DFT results

* silicon carbodiimide nitride (Si2CN4) (Aea2, No. 41), point defect W_Si: r2SCAN (remark: this charge state isn't settled) nearest-neighbour distance d_NN of W (neighbour: N), charge -1 1.96 angstrom, displacement of W from the lattice site in charge state -1 0.33 angstrom